Calculated properties

r²SCAN run on MgMnSe₂ (P-4m2, No. 115) finished: volume = 25.6 Å³ per atom
r2SCAN, of the electrons alone, at long wavelengths run on SrO2 (Immm) finished: birefringence = 0.132, refractive index = 1.724
Boltzmann equation in the hybrid HSE06 run on PdB5P7O26 (P2), temperature: 300 finished: mean lattice thermal conductivity at 300 K by the Boltzmann equation in HSE06 = 11.95 W/(m K), lattice thermal conductivity in its worst direction at 300 K by the Boltzmann equation in HSE06 = 4.40 W/(m K), ratio of the best direction's lattice thermal conductivity to the worst's at 300 K by the Boltzmann equation in HSE06 = 3.71, mean width of the phonons, as a share of their frequency, at 300 K by the Boltzmann equation in HSE06 = 1.04 %, share of the lattice thermal conductivity that is tunnelling between modes at 300 K by the Boltzmann equation in HSE06 = 5.87 %
r²SCAN run on CaLiO (P4₂/mmc, No. 131) finished: least plasma energy over polarisations = 1.95 eV, ratio of the second-greatest to the greatest of the three principal plasma energies = 1, share of sunlight that a flat surface absorbs = 77 %, transmittance of daylight through a film 10 nm thick = 81 %, plasmonic quality −ε1/ε2 at 633 nm = 0.00, reflectance at 633 nm = 21 %
r²SCAN run on AsS₃Y₄ (I4/mmm, No. 139) finished: shear modulus = 54 GPa, Young's modulus = 135 GPa
Boltzmann equation in r2SCAN run on RbKHg2Sb2Te5Se (Pmn21), temperature: 300 finished: mean width of the phonons, as a share of their frequency, at 300 K by the Boltzmann equation in r2SCAN = 8.10 %
the Wannier-Mott model (on r2SCAN's masses and permittivity) run on Cd₂KPrS₄ (P-3m1, No. 164) (remark: by the Wannier-Mott model; 4f levels left out) finished: calculated binding energy of the exciton that the optical gap counts = 0.09 eV
HSEsol run on Al₂Os (Fddd, No. 70) finished: volume = 13.6 Å³ per atom
GGA-PBEsol run on B₃Re (P-6m2, No. 187) finished: volume = 8.3 Å³ per atom
HSE06 with spin-orbit coupling run on SeSn (R-3m, No. 166) finished: excess of the least direct gap over the band gap by HSE06 with spin-orbit coupling = 0.00 eV, narrowing of HSE06's band gap by spin-orbit coupling = 0.05 eV
r2SCAN+rVV10 run on InSbTe (P-3m1, No. 164) finished: density = 6.79 g/cm³, energy above competing phases = 140 meV/atom, cohesive energy = 2.80 eV/atom, states at Fermi level = 0.45 per eV per atom
HSE run on LaNbO3(TeO3) (P-1) finished: calculated least direct gap = 4.98 eV, calculated band gap with spin-orbit coupling = 4.91 eV, density = 5.79 g/cm³, energy above competing phases = -8 meV/atom